* near-interface regular oxygen atom, a-SiO2 on a-InGaZnO4, 2.2 Å into the amorphous InGaZnO4 from interface 2, total charge +1, reaction: O-H → H on another O, sought towards the channel's middle: HISS (remark: one path at one site in one model; the products have a lower arrangement; not checked against measurements) reverse barrier 0.58 eV, reaction energy 0.17 eV
* alpha-Al2O3 (space group R-3c, #167), carbon–chlorine complex (C_Al–Cl_O), charge +2, C1 symmetry, local vibrational mode: the 3rd highest of 3, mostly of atoms other than the defect's C: r2SCAN meta-GGA proportion of the vibrational mode's kinetic energy carried by an O neighbour 1.29 Å away from the C of the defect (greatest share of 3 such neighbours) 0.33, mode kinetic energy fraction on O at 1.29 Å from the defect C atom (2nd highest value among 3 such neighbors) 0.33, mode kinetic energy fraction on O at 1.29 Å from the defect C atom (3rd highest value among 3 such neighbors) 0.33
* an O vacancy in amorphous InGaZnO4 (cooled at 3 K/ps), 168-atom sample no. 5: HSE06 (relaxed in HSE06) + transition-state theory with r²SCAN prefactors (remark: a learned potential made the glass; not checked against measurements) log D (base 10, D in cm²/s) at 100 °C with E_F pinned at the CBM and trapping in the 0 charge state -23.1, log D (base 10, D in cm²/s) at 200 °C with E_F pinned at the CBM and trapping in the 0 charge state -18.4, log D (base 10, D in cm²/s) at 300 °C with E_F pinned at the CBM and trapping in the 0 charge state -15.3, log D (base 10, D in cm²/s) at 400 °C with E_F pinned at the CBM and trapping in the 0 charge state -13.2
* Na-doped wurtzite ZnO with 4.17% cation substitution and compensating O vacancies on 2.08% of O sites, stress-free, Zn46Na2O47 SQS supercell, one configuration: HSE06 hybrid DFT (remark: this method missed its lab check) calculated band gap (counting any defect levels) 2.45 eV
* bond-breaking step CH3CH(CH3)OH* → CH3CH(CH2)OH* + hydrogen adatom on rhodium (111) with a preadsorbed CO density of 9.9 nm⁻², in-plane cell area 1.01 nm²: optB88-vdW//rev-vdW-DF2 (remark: the same calculation in rev-vdW-DF2 missed its lab check on clean surfaces' barriers; any barrier to entering the layer is left out) saddle-point energy with respect to the gaseous reactant 0.19 eV
* amorphous SiO2 with 4.1 OH per nm², reaction O-H* + MoCp2H2 → O-MoH(C5H5)2* + H2 (MoCp2H2 = bis(cyclopentadienyl)dihydridomolybdenum), 1.45 nm² cell, gas at 10 Pa: transition-state theory on optB88-vdW//r²SCAN+rVV10 (remark: not checked against measurements; one patch of a glass that a learned potential made; the reference surface relaxed to a lower form; the slab has a lower form; the surface rearranged as it relaxed) 250 °C desorption rate constant of the gaseous product, as log10(k/s⁻¹) 12.4
* ferroelectric orthorhombic (Pca2_1) ZrO2 with 6.25% uncompensated oxygen vacancies (per O site), fully relaxed (zero stress), Zr32O60 supercell, single ferroelectric domain, Voigt axes 1 ∥ long lattice vector and 3 ∥ P counted from fluorite: r2SCAN meta-GGA (remark: not checked against measurements) elastic stiffness C44 84 GPa, elastic stiffness C55 84 GPa, elastic stiffness C66 121 GPa
* InF3(01-12), reaction InCl2* + F* + SiCl4(g) → InCl3* + SiFCl3(g) at a top In atom (originally bonded to 6 F), surface area of 1.17 nm² per cell: r²SCAN+rVV10 (remark: not checked against measurements; a state may be metastable) ΔE_rxn for the ligand-uptake step -0.44 eV
* IrF adsorbed on Si-terminated IrSi(011) (axes b < a < c): optB88-vdW//rev-vdW-DF2 (remark: the same calculation in rev-vdW-DF2 missed its lab check) formation energy w.r.t. Ir(s) + HF(g) + H2(g) 0.46 eV
* reaction of adsorbed H2O with adsorbed O to give 2 adsorbed OH on Cu(111): r²SCAN+rVV10//rev-vdW-DF2 (remark: the same calculation in rev-vdW-DF2 missed its lab check; a lower minimum lies just before the saddle; the top lies below the separated reactants or products) E_act vs. separately adsorbed reactants -0.10 eV
* bare TiN(100), reaction MoO2Cl2 → MoO2Cl* + Cl* at a full inhibitor layer of diethyl sulfide (bound by Et2S → C2H5S* + C2H5*; 2.2 per nm²), 1.78 nm² cell: rev-vdW-DF2//r²SCAN+rVV10 (remark: not checked against measurements; its electronic state is in doubt) transition-state energy relative to the separated reactants -1.52 eV, E_a from the adsorbed state 0.97 eV, ΔE_TS = E_TS(with inhibitor) − E_TS(without inhibitor), best site on each surface 1.73 eV
* SiCl2SiCl3 adsorbed on the Si-terminated TiSi(210) surface (b < c < a): rev-vdW-DF2 d_min(Cl–Ti), adsorbate Cl to surface Ti 2.61 Å, d_min(Si–Ti), adsorbate Si to surface Ti 2.44 Å, largest Cl-Si bond length inside the adsorbate 2.25 Å, r(Si–Si) within the adsorbate 2.40 Å
* one O2 molecule on unsupported monolayer h-BN containing a four-vacancy cluster (one N site and its three first neighbors) with substitutional O at its 6 edge sites: r²SCAN+rVV10 ZPE correction (permeation TS minus free-gas reference) 0.056 eV
* free-standing (110) slab of polar orthorhombic (Pca21) HfO2 with 4 cation layers, polar axis along c, clean surfaces: one-shot HSE06 on r²SCAN+rVV10 orbitals and geometries (remark: not checked against measurements) surface formation energy (mean of both faces) 1.59 J/m^2, ΔE vs. bulk monoclinic (P21/c) 977.6 meV per cation, ΔE_bulk of the parent phase relative to the m-phase (P21/c) 71.9 meV per cation
* gas-phase reaction MoCl5 + Si(OH)(OSiH3)3 → Mo(OSi(OSiH3)3)Cl4 + HCl, second reactant: a molecular model of a lone silanol; surface modeled: silica: transition-state theory with Eckart tunneling on PBE0-D3(BJ)//ωB97X-D3(BJ) (remark: not checked against measurements) log10 k_HPL at 100 °C (k in cm³/molecule/s) -16.6, log10 k_HPL at 200 °C (k in cm³/molecule/s) -16.7, log10 k_HPL at 300 °C (k in cm³/molecule/s) -16.7, log10 k_HPL at 400 °C (k in cm³/molecule/s) -16.7
* am-Ga2O3, O atom (bonded to 3 Ga; 3.89 Å from the defect) at an O vacancy (charge +2; the missing O was bonded to 2 Ga; nearest metals Ga at 2.4 Å, Ga at 2.7 Å, Ga at 3.0 Å, Ga at 3.3 Å and Ga at 3.5 Å): r2SCAN meta-GGA (remark: such values missed their lab check; a learned potential made the glass) C_Q(¹⁷O) 5.08 MHz, asymmetry parameter η of the electric field gradient tensor 0.67
* gaseous Ta(NEtMe)3, name: tris(ethylmethylamido)tantalum: ωB97M-V//ωB97X-D3(BJ) (remark: not checked against measurements; the ion is at best metastable) adiabatic electron affinity -0.11 eV, first VDE of the corresponding monoanion 0.26 eV
* bimolecular gas-phase addition step HCl + CrO2Cl2 → CrO(OH)Cl3: ωB97X-D3(BJ) Hirshfeld charge q_Cr in reactant 1 0.70 e, bond distance d(H–Cl) (reactant 2, reacting bond) 1.28 Å, MBO(H–Cl) for the reacting bond in the second reactant 0.99
* lone aluminum atom on a free-standing one-layer 1H-MoSe2 membrane with a small pore of two neighbouring missing Se columns: rev-vdW-DF2 on r²SCAN+rVV10 geometries (remark: the same calculation in r2SCAN+rVV10 missed its lab check) E_sheet + E_free atom − E_sheet+atom at the most stable site 3.58 eV, transition-state energy relative to the isolated atom, for passage through the sheet -3.37 eV, ΔE_min (ref. adatom on pristine sheet) -2.31 eV, ΔE_TS for passing through the sheet (ref. adatom on pristine sheet) -2.11 eV
* Al(CH3CH(CH2)CH3)2(CH3) adsorbed on Al-terminated Al3Ta(110): RPBE//rev-vdW-DF2 (remark: the same calculation in rev-vdW-DF2 missed its lab check; a bond is so stretched that an adsorbate may be little more than its pieces) binding energy to the surface (negative if bound) 0.05 eV, formation energy w.r.t. Al(s) + CH4(g) + H2(g) 7.17 eV
* 0°-aligned SnSe2-on-HfSe2 heterobilayer with AbC-BcA stacking order, anion positions in capital letters, lowest plane first, strained to remove the lattice mismatch: rev-vdW-DF2 (remark: not checked against measurements) potential step (top vacuum minus bottom vacuum) -110.7 mV, interlayer shear mode of rigid layers 10.8 1/cm, layer-breathing phonon frequency with the layers treated as rigid 26.5 1/cm
* Si-rich a-SiN:H with 13 at.% H (Si52N56H16 model), reaction Si-Si + HF → Si-F + H-Si of one molecule with one Si-Si bond, at one 2.44 Å bond picked for a low product, with the attacked Si bonded to 3 N and 1 Si, and the leaving Si to 3 N and 1 Si at angles of 90°, 114° and 119° to the bond: r²SCAN+rVV10 (remark: the glass is a bond-switching model) change in zero-point energy on forming the prereaction complex from the gas-phase molecule and the empty glass 0.03 eV, ΔZPE of reaction (vs. free molecule + bare glass) 0.07 eV
* 4H-SiC (space group P63mc, #186), sulfur at the carbon position (S_C), C(h) site, total magnetization 0 μ_B (q = +2) and 1 μ_B (q = +1): HISS (remark: such values missed their lab check) E(q = +2, R_eq of q = +1) − E(q = +2, R_eq of q = +2) 0.79 eV, Huang–Rhys S of the final charge state +2 after a vertical transition at the geometry of charge state +1 13, 1D effective phonon energy ħΩ, charge +2, +2/+1 CCD 57 meV, 1D effective phonon energy ħΩ, charge +1, +2/+1 CCD 46 meV, free-to-bound emission linewidth at 0 K (hole capture in charge state +1) 0.54 eV
* hydroxylated monoclinic ZrO2(-111) with 4.5 bridging OH nm⁻², tricarbonyl(trimethylenemethane)ruthenium adsorbed on a full inhibitor layer of 3-hexyne (bound by hexyne + H* → C6H11*; 3.0 per nm²), A = 1.33 nm² per cell: rev-vdW-DF2//r²SCAN+rVV10 (remark: not checked against measurements) molecular adsorption energy (negative if bound) -0.37 eV
* gaseous Ru(dmae)2⁻, doublet, anion of: bis(2-dimethylaminoethoxo)ruthenium: ωB97X-D3(BJ) zero-point energy correction 7.868 eV
* gas-phase dissociation Cu(NH2)(acac) → Cu(NH2) + acac, acac: acetylacetonato: r²SCAN-D4//ωB97X-D3(BJ) (remark: not checked against measurements) BDE at 0 K 3.64 eV
* gas-phase reaction [W(OMe)5]2 → 2 W(OMe)5: a collision-limit estimate on ωB97M-V//PBE0-D3(BJ) (remark: not checked against measurements; a ground state's spin is unsure) upper-bound log10 k(p→∞) at 200 °C, with k in s⁻¹ 3.7, upper-bound log10 k(p→∞) at 300 °C, with k in s⁻¹ 6.8, upper-bound log10 k(p→∞) at 400 °C, with k in s⁻¹ 9.0
* atomic Mo adsorbed on Si-terminated tetragonal MoSi2(112): r²SCAN+rVV10//rev-vdW-DF2 (remark: the same calculation in rev-vdW-DF2 missed its lab check) ΔE_f (reference: Mo(s)) 0.64 eV
* cyclo[C(C(CH)(CH2))CCHC(CH2)CHCH] adsorbed on Ru(10-15): RPBE//rev-vdW-DF2 (remark: the same calculation in rev-vdW-DF2 missed its lab check) formation energy (reference species: CH4(g), H2(g)) 11.30 eV
* Si3N4 (amorphous, surface F: 4.3 nm⁻², surface NH: 4.3 nm⁻²), etch step (*N)2SiF2 + CF4(g) → (*N)SiF3 + *N(CF3) (CF4 breaking the Si-N back bond; once the site has reacted with 1 HF), fourfold-coordinated Si, initially 1.58/1.58 Å from its F neighbors and 1.72/1.74 Å from its N neighbors, 1.72 Å bond dissociates, 1.16 nm² simulation cell: HSE06-D3(BJ)//r²SCAN+rVV10 (remark: not checked against measurements; one patch of a glass that a learned potential made; one site of one small amorphous model; the surface is metastable, as it has a lower form) energy change on adsorption of the intact reactant (negative if bound) -0.24 eV
* (111)-oriented silicon in which every top surface atom carries one H atom, etch step (*Si)Si(OH)3 + HF(g) → *SiH + SiF(OH)3(g) (HF breaking the last Si-Si back bond), simulation cell of 1.15 nm²: HSE06-D3(BJ)//r²SCAN+rVV10 with a CCSD(T) cluster correction (remark: r2SCAN+rVV10 missed its lab check on barriers) energy barrier from the adsorbed reactants to the transition state 1.88 eV, transition-state energy relative to the separated reactants 1.41 eV, reverse barrier from the adsorbed products 2.95 eV
* Zr(NEtMe)4 adsorbed on bare cubic TaN(100), distorted, coverage 0.65 per nm², intact: rev-vdW-DF2 (remark: the same calculation in r2SCAN+rVV10 missed its lab check; the thin slab distorts; the surface is metastable, as it has a lower form) ΔE_ads (negative means binding) -3.28 eV